Pt2Se3Te [P3m1] / r²SCAN+D3(BJ) / mean density of states in a window of roughly ±0.4 eV centred on E_F 0.281 states/eV per atom